Calculated properties

Crystal; System; Theory; Remark; Result
clean Ru(0001); "reaction HfCp(NMe2)3 → Hf(C5H5)(NMe2)2* + NMe2* (HfCp(NMe2)3 = (cyclopentadienyl)tris(dimethylamido)hafnium) at a full inhibitor layer of hexafluoroacetylacetone (enol) (bound by Hhfac → C5HO2F6* + ½ H2; 2.5 per nm²), supercell area of 1.57 nm²"; rev-vdW-DF2//r²SCAN+rVV10; "not checked against measurements; from a constrained structure, not a true saddle; the inhibitors move aside, over an unknown barrier"; "transition-state energy (relative to the separated reactants) 2.26 eV; activation barrier (from the adsorbed state) 2.96 eV; shift of the transition-state energy by the inhibitor (inhibited less uninhibited surface, each at its best site) 4.04 eV"
a-Si₃N₄ with 4.3 NH₂/nm² and 4.3 NH/nm²; "reaction [C5H7O2]* + RuO4 → [C5H7O2]O2RuO2* at a full inhibitor layer of acetylacetone (enol) (bound by Hacac + NH2* → C5H7O2* + NH3; 3.4 per nm²), supercell area of 1.16 nm²"; rev-vdW-DF2//r²SCAN+rVV10; "not checked against measurements; its edge-sharing tetrahedra may be unusually reactive; one patch of a glass that a learned potential made; the slab has a lower form"; "transition-state energy (relative to the separated reactants) -0.20 eV; activation barrier (from the adsorbed state) 0.20 eV; reaction energy (from the separated reactants to the adsorbed products) -1.49 eV"
amorphous SiO₂ with 4.1 OH/nm²; "reaction O-H* + MoO2Cl2 → O-MoO2Cl* + HCl at a full inhibitor layer of (3-aminopropyl)triethoxysilane (bound by APTES + H* → SiC7H18NO2* + C2H6O; 1.4 per nm²), less one molecule per cell,, supercell area of 1.45 nm²"; rev-vdW-DF2//r²SCAN+rVV10; "not checked against measurements; one patch of a glass that a learned potential made; the slab has a lower form"; "transition-state energy (relative to the separated reactants) 0.24 eV; activation barrier (from the adsorbed state) 1.16 eV; reaction energy (from the separated reactants to the adsorbed products) -0.35 eV; reaction energy (from the separated reactants to the separated products) -0.05 eV"
bare TiN(100); "reaction Ru(PhEt)(Et-chd) → Ru(PhEt)* + Et-chd* (Ru(PhEt)(Et-chd) = (1-ethyl-1,4-cyclohexadiene)(ethylbenzene)ruthenium) at a full inhibitor layer of ethanol (bound by EtOH → C2H5O* + ½ H2; 6.7 per nm²), less one molecule per cell,, 1.78 nm² cell"; optB88-vdW//r²SCAN+rVV10; "not checked against measurements; from a constrained structure, not a true saddle; its electronic state is in doubt"; "transition-state energy (relative to the separated reactants) 4.54 eV; activation barrier (from the adsorbed state) 5.52 eV; shift of the transition-state energy by the inhibitor (inhibited less uninhibited surface, each at its best site) 4.57 eV"
clean W(110); "reaction [C2H3O2]* + MoF6 → F* + [C2H3O2]MoF5* at a full inhibitor layer of acetic acid (bound by AcOH → C2H3O2* + ½ H2; 7.4 per nm²), less one molecule per cell,, supercell area of 1.48 nm²"; rev-vdW-DF2//r²SCAN+rVV10; "not checked against measurements; from a constrained structure, not a true saddle; its electronic state is in doubt"; transition-state energy (relative to the separated reactants) 1.58 eV
clean Cu(111); "reaction Hf(OtBu)4 → Hf(OtBu)3* + OtBu* (Hf(OtBu)4 = tetrakis(tert-butoxo)hafnium) at a full inhibitor layer of pyridine (bound by pyridine → C5H4N* + ½ H2; 4.7 per nm²), less one molecule per cell,, supercell area of 1.48 nm²"; rev-vdW-DF2//r²SCAN+rVV10; "not checked against measurements; a surface atom is drawn up, over an unknown barrier; from a constrained structure, not a true saddle"; "transition-state energy (relative to the separated reactants) 2.87 eV; activation barrier (from the adsorbed state) 3.66 eV; shift of the transition-state energy by the inhibitor (inhibited less uninhibited surface, each at its best site) 3.22 eV"
amorphous HfO₂ with 6.7 OH/nm²; "reaction O-H* + Hf(MeCp)2Me(OMe) → O-Hf(MeCp)2Me* + MeOH (Hf(MeCp)2Me(OMe) = methoxo(methyl)bis(methylcyclopentadienyl)hafnium) at a full inhibitor layer of butanethiol (bound by BuSH + OH* → C4H9S* + H2O; 3.3 per nm²), less one molecule per cell,, supercell area of 1.19 nm²"; rev-vdW-DF2//r²SCAN+rVV10; "not checked against measurements; one patch of a glass that a learned potential made"; "transition-state energy (relative to the separated reactants) -0.32 eV; activation barrier (from the adsorbed state) 0.51 eV; shift of the transition-state energy by the inhibitor (inhibited less uninhibited surface, each at its best site) 0.17 eV; reaction energy (from the separated reactants to the adsorbed products) -0.47 eV; reaction energy (from the separated reactants to the separated products) 0.14 eV"
H-terminated Si(100)-(2×1), one H per surface dimer atom; "reaction Si-H* + MoCl5 → Si-Cl* + MoHCl4 at a full inhibitor layer of butylphosphonic acid (bound by BuPO3H2 + H* → PC4H10O3* + H2; 5.1 per nm²), supercell area of 1.18 nm²"; rev-vdW-DF2//r²SCAN+rVV10; "not checked against measurements; a surface atom is drawn up, over an unknown barrier; from a constrained structure, not a true saddle; other bonds change too"; "transition-state energy (relative to the separated reactants) 2.26 eV; activation barrier (from the adsorbed state) 2.84 eV; shift of the transition-state energy by the inhibitor (inhibited less uninhibited surface, each at its best site) 2.33 eV"